First-principles data

Q: What does r²SCAN give for Y substituting for Sn in Ti5Sn3 (P63/mcm) (1 in 12)?
A: The lattice constant a is 8.075 Å, the lattice constant c is 5.421 Å, the mean distance from the doped site to its 11 nearest neighbours is 2.981 Å and the change in volume per atom is 1.111 %.

Task: estimate the r²SCAN result for W_Sc (site 2 of 3) in Sc₃Se₂ (Pnma) (1 out of 24).
Answer: lattice constant a 10.45 Å, lattice constant b 3.678 Å, lattice constant c 10.31 Å, mean distance from the doped site to its 4 nearest neighbours 2.748 Å and change in volume per atom -0.857 %

Q: What does r²SCAN+D3(BJ) give for As_S (site 2 of 10) in VZr₂Hf₂S₁₀ (P3m1) (1 out of 30)?
A: The lattice constant a is 3.594 Å, the lattice constant c is 28.75 Å, the mean distance from the doped site to its 3 nearest neighbours is 2.667 Å and the change in volume per atom is -0.441 %.

Task: estimate the r²SCAN result for RuThSi₃ (I4mm).
Answer: lattice constant a 4.227 Å, lattice constant c 9.907 Å, density 7.831 g/cm³, mean distance to the nearest neighbour 2.503 Å and shortest distance between two atoms 2.350 Å

Task: estimate the r²SCAN result for Ge substituting for Sb in Ga2SbS4 (I4/m) (1 in 4).
Answer: lattice constant a 7.378 Å, lattice constant c 6.080 Å, mean distance from the doped site to its 4 nearest neighbours 2.709 Å and change in volume per atom -0.638 %

Q: What does HSE06 give for Si_Mg in wolframite-type MoMgO₄ (P2/c) (with 12.5% silicon)?
A: The lattice constant a is 4.625 Å, the lattice constant b is 5.609 Å, the lattice constant c is 4.894 Å, the mean distance from the doped site to its 6 nearest neighbours is 1.826 Å and the change in volume per atom is -2.495 %.

Task: estimate the PBEsol result for Pd_Co in InAgAu₂Co (P3m1) (1 out of 6).
Answer: lattice constant a 4.357 Å, lattice constant c 5.521 Å, mean distance from the doped site to its 11 nearest neighbours 2.821 Å and change in volume per atom 1.157 %

Q: What does r²SCAN give for Pb_In in AlGaIn₂Te₄ (I4̄2m) (1 out of 8)?
A: The lattice constant a is 8.620 Å, the lattice constant c is 6.700 Å and the change in volume per atom is -0.083 %.